Simulation summary

r2SCAN + Boltzmann transport run on Nb5B6 (Cmmm, orthorhombic), a < b setting (remark: this method missed its lab check) finished: a-axis electron mean free path at 295 K, ρλ/ρ_ph = 10.7 nm, b-axis electron mean free path at 295 K, ρλ/ρ_ph = 10.2 nm, phonon-limited electron mean free path at 295 K along the c axis, calculated as ρλ divided by the phonon-limited resistivity = 10.1 nm, current-weighted electron MFP along a at 295 K = 11.4 nm, current-weighted electron MFP along b at 295 K = 11.0 nm, current-weighted electron mean free path along the c axis at 295 K = 11.1 nm
PBEsol + Boltzmann transport run on molybdenum monoboride (MoB) (I41/amd, tetragonal) (remark: the same calculation in r2SCAN missed its lab check) finished: a-axis electron mean free path at 295 K, ρλ/ρ_ph = 7.75 nm, phonon-limited electron mean free path at 295 K along the c axis, calculated as ρλ divided by the phonon-limited resistivity = 8.66 nm, current-weighted electron MFP along a at 295 K = 8.38 nm, current-weighted electron mean free path along the c axis at 295 K = 9.12 nm
r2SCAN + Boltzmann transport run on monoclinic cobalt monogermanide (C2/m, monoclinic) (remark: this method missed its lab check) finished: electron mean free path at 295 K, as ρλ over the phonon-limited resistivity, xx, along a = 6.49 nm, effective electron mean free path at 295 K, ρλ divided by phonon-limited ρ, along b (yy) = 9.81 nm, zz component of the electron MFP at 295 K from the ρλ product over the phonon-limited resistivity = 5.12 nm, current-weighted electron mean free path at 295 K, xx, along a = 7.60 nm, current-weighted electron mean free path at 295 K, yy, along b = 11.0 nm, electron MFP weighted by current contribution, zz component, T = 295 K = 5.95 nm
PBEsol + Boltzmann transport run on Rh3Li (Imm2, orthorhombic) (remark: the same calculation in r2SCAN missed its lab check) finished: a-axis electron mean free path at 295 K, ρλ/ρ_ph = 6.16 nm, b-axis electron mean free path at 295 K, ρλ/ρ_ph = 5.07 nm, phonon-limited electron mean free path at 295 K along the c axis, calculated as ρλ divided by the phonon-limited resistivity = 5.79 nm, current-weighted electron MFP along a at 295 K = 6.95 nm, current-weighted electron MFP along b at 295 K = 5.70 nm, current-weighted electron mean free path along the c axis at 295 K = 6.38 nm